Calculated properties

La5N4 in Immm was studied in r2SCAN, where its enthalpy of formation equals -1.37 eV/atom.
Nb16FeRu8B16 (niobium iron ruthenium boride) in #1 (non-spin-polarized) was studied in r2SCAN, where its enthalpy of formation equals -0.57 eV/atom.
Within r2SCANh, alpha-NaFeO2-type HfSrN2 in #166 is found to have a volume per atom of 14.2 Å³/atom.
Within r2SCAN+rVV10, LaRuSi3 (lanthanum ruthenium silicide) in #107 is found to have a volume per atom of 18.0 Å³/atom.
Interstitial N in SrCaMgP2 (strontium calcium magnesium phosphide) in #36 was studied in r2SCAN+rVV10, against HSE06's band edges, where its acceptor CTL w.r.t. VBM equals 0.84 eV and its ionization energy of the deepest defect level, measured from the nearer band edge equals 0.84 eV.
Ga7Al(BF4)8 in I-42m was studied in HSE06, where its calculated band gap with SOC equals 5.21 eV.
Within r2SCAN+rVV10, a neutral Cd vacancy in CsLaCdTe3 in Cmcm (Cd-rich) is found to have a ΔE_f of 2.48 eV.
La2I2Br(0001) in #166 was studied in r2SCAN+rVV10, where its surface energy γ equals 0.11 J m-2.